DFT results

compound, symmetry, system, method, remark, gallium-69 hyperfine parameter along the principal axis of weakest coupling [MHz], ⁶⁹Ga principal hyperfine coupling constant (second largest in magnitude) [MHz], largest-magnitude principal value of the ⁶⁹Ga hyperfine tensor [MHz]
wurtzite gallium nitride, #186, "(Fe_Ga–O_N) defect complex, charge +1, spin 5/2, about Cs symmetry, nucleus: Ga with 4 N at 1.94 to 1.95 Å, 3.2 Å from the atom with the most spin, mean of 2 alike", HSE06, the isotropic part lacks core polarization, 5.01, 5.78, 8.87